Computed values

formula  space group  system  theory  result
magnesium mercury indium sulfide MgHgIn4S8  F-43m  Zn_Hg center, 1 in 4  DFT (r2SCAN)  ΔE_sub -1.3 eV
chalcopyrite magnesium silicon nitride(110) slab  -  8.1 Å film  DFT-PBEsol  ionization potential (IP) 5.3 eV